Calculated properties

compound & symmetry & system & method & remark & result \\
\hline
the reaction AlI2* + CuCl* → AlClI2* + Cu* on Al-terminated θ-CuAl2(001) & - & - & optB88-vdW//rev-vdW-DF2 & the same calculation in rev-vdW-DF2 missed its lab check & barrier height from the separately adsorbed reactants 0.29 eV \\
amorphous HfO$_{2}$ with 6.7×10¹⁴ OH/cm² & - & reaction O-H* + Ru(tmm)(CO)3 → O-Ru(CO)3(tmm·H)* (Ru(tmm)(CO)3 = tricarbonyl(trimethylenemethane)ruthenium) at a full inhibitor layer of acetylacetone (enol) (bound by Hacac + OH* → C5H7O2* + H2O; 3.3 per nm²), less one molecule per cell,, 1.19 nm² supercell & r2SCAN+rVV10 & not checked against measurements; a higher saddle may lie on the way; an unconfirmed saddle; one patch of a glass that a learned potential made & TS energy relative to separated reactants 1.26 eV; barrier height measured from the adsorbed state 1.78 eV; ΔE‡ shift of the TS level by the inhibitor (inhibited − uninhibited, best site on each) 0.97 eV \\
amorphous SiO$_{2}$ with 4.1×10¹⁴ OH/cm² & - & reaction O-[C4H12NSi]* + HfCp(OMe)3 → O-Hf(C5H5)(OMe)2* + [C4H12NSi]OMe (HfCp(OMe)3 = (cyclopentadienyl)trimethoxohafnium) at a full inhibitor layer of bis(dimethylamino)dimethylsilane (bound by SiMe2(NMe2)2 + H* → SiC4H12N* + C2H7N; 2.1 per nm²), 1.45 nm² supercell & HSE06-D3(BJ)//r2SCAN+rVV10 & not checked against measurements; one patch of a glass that a learned potential made; the slab has a lower form & ΔE$_{r}$ for forming the adsorbed products from the non-interacting reactants 0.16 eV \\
wurtzite ZnO & - & silver substituting for zinc adjacent to hydrogen in an interstitial position (Ag$_\text{Zn}$–H$_\text{i}$), charge 0, Cs symmetry, local vibrational mode: the 2nd highest of 4, a bend or wag of H across its bond to O & DFT-r2SCAN & - & Δω$_{harm}$ (¹⁶O → ¹⁸O at an O site 0.98 Å from the defect H) -2.4 1/cm \\
complex of Co_W and a nearby H adatom in unsupported monolayer 2H-WS$_{2}$ & - & - & DFT-HSE06 & a hybrid suits the metal reservoir poorly; a lower bound, as the guest's own compounds aren't counted; not checked against measurements & E^f[X⁰] in the W-rich limit, with μ(Co) from hcp Co and μ(H) from H$_{2}$(g) 3.96 eV; E^f[X⁰] in the S-rich limit, with μ(Co) from hcp Co and μ(H) from H$_{2}$(g) 1.22 eV \\
amorphous In-Zn oxide (In:Zn = 1:1) & - & In atom (bonded to 6 O; to 5 O without the defect; 2.74 Å from the defect) at interstitial H (charge -1; as a hydroxyl; nearest metals In at 2.7 Å, In at 2.7 Å, In at 2.9 Å, In at 3.1 Å and Zn at 3.1 Å) & LAK on r2SCAN geometries & such values missed their lab check, which had only other elements; a learned potential made the glass; it may ionize in a larger cell; metals trap two of the electrons, and in HSE06 such forms are almost never as stable as charge +1; includes a lasting rearrangement of the glass & C_Q (e²qQ/h) of ¹¹⁵In -308 MHz \\
fcc Ir Σ5 (210)[001] symmetric tilt grain boundary with N segregant & - & interstitial, 1.21 solute atoms/nm² & LAK + Landauer transport & the same calculation in r2SCAN missed its lab check on pure metals' clean boundaries; may not be converged & increase in resistance-area product over the clean boundary 0.058 fΩ m²; areal resistance 0.545 fΩ m²; 1 − T̄ (T̄ = mean electron transmission probability) 52.4 %; conductance per area from the Landauer formula 0.9614 ×10¹⁵ S/m² \\
LiYCu2P2 & P-3m1 & r2SCAN structure & LAK + Boltzmann transport with a constant mean free path & the same calculation in r2SCAN missed its lab check & 295 K Hall concentration (unsigned, from the mean Hall coefficient) 0.292 ×10²² cm⁻³; carrier Hall mobility normalised to a mean free path of 1 nm at 295 K 2.10 cm² V⁻¹ s⁻¹ \\
Al–O bond cleavage in AlF$_{2}$(H$_{2}$O)-OAl(OH)$_{2}$(H$_{2}$O) (a cluster model of Al$_{2}$O$_{3}$) by F⁻ in aqueous solution & - & 1 M etchant, 3 more waters treated explicitly, bond from the metal to the incoming group forms first & r2SCAN-D4/SMD//B3LYP-D4 & this method missed its lab check; includes the metal's uptake of water; the metal may hold too few waters; forms with a further bridge, which can be much lower, were left out & Gibbs energy change ΔG for forming the prereaction complex from the separated reactants at 25 °C -26.4 kJ mol⁻¹; ΔG$_{TS1}$ referenced to the separate reactants (Al–F bond making and H transfer, T = 25 °C) 1.8 kJ mol⁻¹; Gibbs energy with respect to the infinitely separated reactants of the intermediate with the bond intact and a new group other than water coordinated to the metal at 25 °C -59.7 kJ mol⁻¹; Gibbs free energy of TS2 (Al–O bond cleavage) relative to the separated reactants at 25 °C -27.6 kJ mol⁻¹; G(product complex) − G(separated reactants) at 25 °C -41.8 kJ mol⁻¹ \\
a-GaZnO (Ga:Zn = 2:1) & - & Zn atom (with a share of the trapped electrons; neighbours O at 1.93, 2.02 and 2.13 Å; nearest metal Ga at 2.35 Å; 3.72 Å from the defect) at interstitial H (charge -1; as a hydroxyl; nearest metals Ga at 2.4 Å, Zn at 2.4 Å, Ga at 2.7 Å, Ga at 2.9 Å and Ga at 2.9 Å) & DFT-r2SCAN & a learned potential made the glass; metals trap two of the electrons, and in HSE06 such forms are almost never as stable as charge +1; includes a lasting rearrangement of the glass & additional s electron count in the atom's sphere compared with its defect-free value 0.07 \\
interface joining the (111) face of fcc rhodium to the (110) face of Os$_{2}$Al$_{3}$-type Ru$_{2}$Al$_{3}$ & - & layers listed bottom to top, 15:3 commensurate supercell, up to 1.5% strain, close-packed directions misaligned by 25° between successive crystals & DFT-r2SCAN & an idealized interface & Bader charge transfer per unit area, bottom Rh (positive when this Rh donates electrons) -6.2 e/nm²; upper-Ru$_{2}$Al$_{3}$ net Bader charge per unit area 6.2 e/nm² \\
GaAs & #216 & ordered Zn-for-Ga substitution (1 per 8 Ga sites), neutral Ga$_{7}$ZnAs$_{8}$ supercell, space group F-43m, uniaxial tension along [111], all other stress components relaxed & DFT-r2SCAN & - & shortest Ga–As bond length at peak stress among bonds present in the unstrained crystal 2.47 Å; length of the longest original Ga–As bond at the stress maximum 2.89 Å; shortest Zn–As bond length at peak stress among bonds present in the unstrained crystal 2.5 Å; length of the longest original Zn–As bond at the stress maximum 2.71 Å \\
Al(CH$_{3}$)$_{2}$* + TiBr$_{4}$* → Al(CH$_{3}$)$_{2}$Br* + TiBr$_{3}$* step on the (110) surface of Al$_{3}$Ti with Al termination & - & - & rev-vdW-DF2 & this method puts whole depositions too far uphill; the program warned about an electronic state; an adsorbate has partly split & energy of reaction with all species adsorbed separately 0.24 eV \\
a-GaZnO (Ga:Zn = 1:5) & - & Ga atom (bonded to 4 O; 2.28 Å from the defect) at interstitial H (charge -1; as a hydroxyl; nearest metals Zn at 2.2 Å, Ga at 2.3 Å, Zn at 2.5 Å, Zn at 2.6 Å and Zn at 2.7 Å) & LAK on r2SCAN geometries & such values missed their lab check; a learned potential made the glass; metals trap two of the electrons, and in HSE06 such forms are almost never as stable as charge +1; includes a lasting rearrangement of the glass & ⁷¹Ga C_Q 20.1 MHz \\
clean Cu(111) & - & reaction Ru(tmm)(CO)3 → Ru(tmm)(CO)2* + CO* (Ru(tmm)(CO)3 = tricarbonyl(trimethylenemethane)ruthenium) at a full inhibitor layer of pyridine (bound by pyridine → C5H4N* + ½ H2; 4.7 per nm²), 1.48 nm² supercell & r2SCAN+rVV10 & not checked against measurements; a higher saddle may lie on the way; a surface atom is drawn up, over an unknown barrier; an unconfirmed saddle & TS energy relative to separated reactants 2.32 eV; barrier height measured from the adsorbed state 2.83 eV; ΔE‡ shift of the TS level by the inhibitor (inhibited − uninhibited, best site on each) 3.08 eV \\
clean (110) surface of tungsten in comparison with amorphous SiO$_{2}$ bearing 4.1 OH per square nanometer & - & initial uptake of bis(cyclopentadienyl)dimethylhafnium after the inhibitor trimethoxy(propyl)silane (100 Pa; a full layer wherever it stays), precursor pressure of 10 Pa & transition-state theory on r2SCAN+rVV10 (no better than guessing on published processes) & this method missed its lab check on sticking probabilities; first steps on ideal surfaces, not a film's selectivity; one patch of a glass that a learned potential made; the limits are for a further step that takes 1 s or no time; the slab has a lower form; this approach missed its lab check on selectivity & lower bound on log10(r$_{uptake}$ on W(110) / r$_{uptake}$ on SiO$_{2}$) at 150 °C -18.2; upper end of the range of log10(rate on W(110) / rate on SiO$_{2}$) for uptake at 150 °C -13.6 \\
clean W(110) & - & reaction pyrrole → C4H4N* + H* (by C-H scission), supercell area 1.13 nm², p$_{gas}$ = 10 Pa & transition-state theory on optB88-vdW//r2SCAN+rVV10 & r2SCAN+rVV10 missed its lab check on sticking probabilities; assumes that the H is carried off & log10 of the net rate per site in s⁻¹ at 150 °C, ignoring competing reactions 4.0; log10 of the net rate per site in s⁻¹ at 250 °C, ignoring competing reactions 4.4; log10 of the net rate per site in s⁻¹ at 350 °C, ignoring competing reactions 4.4; log10 of the net rate per site in s⁻¹ at 450 °C, ignoring competing reactions 4.4 \\
TiN(001)/amorphous HfO$_{2}$/TiN(001) with an excess of 5.2 O atoms nm⁻² & - & O atom (bonded to 1 Ti at 1.96 Å and 2 Hf at 2.09 to 2.24 Å; 2.3 Å from the defect's centre; 2.1 Å into the amorphous HfO2 from the electrode's outer plane) at an O vacancy (2.1 Å into the amorphous HfO2 from the electrode's outer plane) in a stack & PBEsol ΔSCF on r2SCAN geometries & atoms' shifts narrowly missed their lab check; one small model of the interface; the stack has a lower, rebuilt form; the shift's zero is unsure by a few tenths of an eV & O 1s binding energy minus its average over sites 3 to 5.5 Å from the metal in amorphous HfO$_{2}$ without the defect 0.45 eV; initial-state part of the O 1s XPS chemical shift, measured from the mean line position 3–5.5 Å away from the metal in amorphous HfO$_{2}$ with the defect absent 0.88 eV; final-state (screening) contribution to the O 1s binding-energy shift with respect to the mean peak position 3–5.5 Å from the metal in amorphous HfO$_{2}$ without the defect -0.43 eV \\
aluminum-doped monoclinic HfO$_{2}$ (P21/c) with a dopant cation fraction of 6.25%, compensating oxygen vacancies at a site fraction of 1.56% and the dopants filling neighboring cation planes one by one along the polar phase's c direction & - & no external stress, supercell composition Hf$_{30}$Al$_{2}$O$_{63}$ & DFT (LDA) & not checked against measurements & calculated energy band gap (counting any defect levels) 3.89 eV \\
a-In–Ga–Zn–O with cation ratio In:Ga:Zn = 4:2:3 & - & Zn atom (neighbours O at 1.90, 2.00, 2.02 and 2.05 Å; nearest metal Zn at 2.91 Å; 2.43 Å from the defect) at interstitial H (charge +1; as a hydroxyl; nearest metals Zn at 2.3 Å, Zn at 2.4 Å, Zn at 2.8 Å, In at 2.9 Å and Zn at 2.9 Å) & DFT-r2SCAN & not checked against measurements; a learned potential made the glass; without the cell's charged background, about 0.2 eV higher per unit of positive charge; with the core hole its sign may differ & initial-state ΔBE(Zn 1s) vs. the Zn mean in the defect-free film -0.13 eV; defect-induced initial-state shift in the Zn 1s binding energy of the same atom 0.40 eV \\
amorphous Al$_{2}$O$_{3}$ surface with an F coverage of 7.2 nm⁻² & - & reaction Al* + 3 F* + 2 CH4(g) → Al vacancy + AlF(CH3)2(g) + 2 HF(g) at a top Al atom (originally bonded to 2 O and 2 F), 1.11 nm² surface cell & rev-vdW-DF2//r2SCAN+rVV10 & r2SCAN+rVV10 missed its lab check on which materials etch; one patch of a glass that a learned potential made; the surface is metastable, as it has a lower form & overall reaction energy per atom removed 6.39 eV \\
underdense amorphous InGaZnO$_{4}$ of density 5.24 g/cm³ & - & Ga atom (with a share of the trapped electrons; neighbours O at 1.87, 1.89 and 1.92 Å; nearest metal Zn at 2.46 Å; 3.07 Å from the defect) at interstitial H (charge -1; as a hydroxyl; nearest metals Zn at 2.7 Å, In at 2.7 Å, Ga at 3.0 Å, Ga at 3.1 Å and In at 3.2 Å) & DFT-r2SCAN & such values missed their lab check; a learned potential made the glass; metals trap two of the electrons, and in HSE06 such forms are almost never as stable as charge +1; includes a lasting rearrangement of the glass; the sign means little, as η is near 1 & ⁷¹Ga C_Q 12.4 MHz; quadrupole asymmetry parameter η 0.87 \\
one Al atom on free-standing monolayer h-BN with a single N vacancy & - & where it lands from below & r2SCAN+rVV10 & - & Bader partial charge of aluminum 1.01 e; atomic moment of aluminum by Hirshfeld analysis 0.00 μB; total magnetisation 0 μB; shortest Al–B distance d$_{min}$ 2.12 Å \\
polar orthorhombic (Pca21) ZrO$_{2}$ with Ba on 6.25% of the cation sites and compensating vacancies on 3.12% of the O sites & - & (001) film, biaxial strain ε = +2%, one quasi-random cation arrangement in a Zr$_{30}$Ba$_{2}$O$_{62}$ cell & r2SCAN+rVV10 & - & volumetric mass density 5.842 g/cm³; effective polar phonon frequency 265 1/cm \\